First-principles data

Task: estimate the r²SCAN result for orthorhombic K$_6$PSbTe$_8$ (Amm2, No. 38).
Answer: calculated band gap 0.55 eV

Q: What does DFT-LDA give for NaTiSSe (Pmm2) (+1% biaxial strain in the (001) plane)?
A: The net magnetic moment μ is 0.20 μ_B/atom.